DFT results

1. uptake of one H<sub>2</sub>O molecule by [MoO<sub>2</sub>(C<sub>6</sub>H<sub>5</sub>O<sub>2</sub>)<sub>2</sub>](aq) yielding [MoO<sub>2</sub>(C<sub>6</sub>H<sub>4</sub>O<sub>2</sub>)(C<sub>6</sub>H<sub>5</sub>O<sub>2</sub>)(H<sub>2</sub>O)]⁻(aq) plus H⁺(aq), ligand, in any protonation state: catecholate: ωB97M-V/SMD//B3LYP-D4 with 12 explicit outer waters (remark: this method missed its lab check; the method's mean absolute error on like measurements is 1.6 log units) pKa value at 25 °C 3.6, standard Gibbs free energy of reaction at 25 °C 20.5 kJ/mol
2. proton dissociation step [Cr(C<sub>4</sub>H<sub>5</sub>O<sub>6</sub>)(H<sub>2</sub>O)<sub>4</sub>]^2+ <=> [Cr(C<sub>4</sub>H<sub>4</sub>O<sub>6</sub>)(H<sub>2</sub>O)<sub>4</sub>]^+ + H^+ in water, ligand, in any protonation state: L-tartrate: r2SCAN-D4/SMD//B3LYP-D4 with no outer waters and a literature proton hydration energy (remark: the same calculation in ωB97M-V/SMD missed its lab check; the method's mean absolute error on like measurements is 4.0 log units) pKa value at 25 °C -9.0